compound, space group, case, lab value, theory, remark, result
Co₃MoSi₅(112̄0) slab, #156, 3.8 Å thick film, -, DFT-LDA, doubtful: it includes the strain energy of another functional's geometry, specific surface energy 2.39 J m-2
Ba₂N₄Sc, #139, -, -, r²SCAN, -, length of lattice vector a 4.273 angstrom; c-axis lattice parameter 13.77 angstrom; density 4.960 g/cm³; average nearest-neighbor distance 2.323 angstrom; mean interatomic distance between scandium and its 6 nearest neighbouring atoms 2.133 angstrom
As₄Pa₃, #220, "Sn-for-As substitution, 1 in every 16 substituted", -, GGA-PBEsol, -, DOS near EF (about ±0.4 eV) 1.625 states/eV per atom
GeHfNi(101̄0) slab, #186, 3.5 Å thick film, -, GGA-PBEsol, -, specific surface energy 2.28 J m-2
Pd₂Si (dipalladium silicide), #157, "W-for-Pd substitution (4-fold site), 1 in every 18 substituted", -, r²SCAN, -, "length of lattice vector a 6.492 angstrom; c-axis lattice parameter 3.511 angstrom; doped-site bond distance d_avg, averaged over the 4 nearest neighbours 2.467 angstrom; volume change per atom 1.147 %"
GeS2, I-42d, "Re substituting for Ge, 1 in 10", -, SevenNet-l3i5 (machine-learned potential), -, substitution energy 0.78 eV
Au₃Ca₄Sb, #139, "neutral Sb-on-Au antisite (8-fold site), relative to the pure elements, supercell of 32 atoms", -, r2SCAN+D3(BJ)-ATM+SOC, doubtful: it includes the strain energy of another functional's geometry, formation energy E_f -0.86 eV
PdPt₃Se₈, #166, "2D sheet, layer count 2", -, r2SCAN+D3(BJ), -, EA 5.06 eV
Co₃CuNi₃(101̄0) slab, #176, 11.3 Å thick film, -, GGA-PBEsol, -, DOS near EF (about ±0.2 eV) 1.179 states/eV per atom; spin polarisation near the Fermi level -69.84 %; maximum spin magnetic moment on a single atom 1.900 μ_B
As₄CdGa₂Sn, #121, "Bi-for-Sn substitution, 1 in every 5 substituted", -, r2SCANh, doubtful, cell spin magnetic moment 1 μ_B
Mg₂Pd₃Sb, #164, -, -, GGA-PBEsol, without LO-TO splitting, top zone-centre optical mode 272 cm⁻¹
CaPtGeSi2, I4mm, "(100) surface, 8.5 Å film", -, r²SCAN, doubtful, DOS near EF (about ±0.2 eV) 0.319 states/eV per atom
α-gallium sesquioxide, -, "Re-for-Ga substitution, 1 in every 16 substituted", "undoped Ga2O3 (α, corundum, R-3c): band gap = 5.1 eV", HSE, doubtful, calculated width of the largest electronic gap close to EF 2.764 eV
Pd₄ScSn₂Y(112̄0) slab, #166, 11.6 Å thick film, -, r²SCAN, -, specific surface energy 1.16 J m-2
CuMn₂Ti₆V₆, #69, -, -, BEEF-vdW, doubtful: it includes the strain energy of another functional's geometry, enthalpy of mixing ΔH_mix from the I4/mmm end members Ti₂V₂Mn and Ti₂V₂Cu 4.267 meV per atom
Fe₁₂Hf₂P₇, #174, -, -, GGA-PBEsol, -, DOS near EF (about ±0.4 eV) 0.788 states/eV per atom; spin polarisation near the Fermi level 5.24 %; maximum spin magnetic moment on a single atom 0.603 μ_B
C₂Ge₃Si₄Sn, #44, -, -, PET-MAD-S 1.6 (machine-learned potential), -, bulk modulus B 106 GPa
Mg₅Sr, #191, -, -, r²SCAN, -, length of lattice vector a 6.205 angstrom; c-axis lattice parameter 5.018 angstrom
In₂MgPdPt₂Zr₃, #38, -, -, GGA-PBEsol, -, volume 18.8 Å³/atom
TaTi4C5, I4/m, "neutral Ti vacancy, 30-atom cell, from the pure elements", -, BEEF-vdW, doubtful: it includes the strain energy of another functional's geometry, formation energy E_f 7.68 eV
Cd₃HgMgTe₅, #160, "Bi-for-Te substitution (next to 3 Cd and 1 Mg), 1 in every 20 substituted", -, GGA-PBEsol, "doubtful: the moment doesn't fit the electron count, so bands are partly filled on this k-mesh", cell spin magnetic moment 0.556 μ_B; maximum spin magnetic moment on a single atom 0.134 μ_B
FePtSb₂Ti₂(110) slab, #122, 6.4 Å thick film, -, HSE, -, specific surface energy 1.72 J m-2
Ta2MoAlN2, P21/m, "neutral Al-on-Ta antisite (site 2 of 2), 24-atom cell, from the pure elements", -, r²SCAN, -, formation energy E_f 0.11 eV
Pb₃S₂Se₂Sn, #2, -, -, HSE, -, calculated width of the largest electronic gap close to EF 0.512 eV; calculated HOMO-LUMO gap 0.512 eV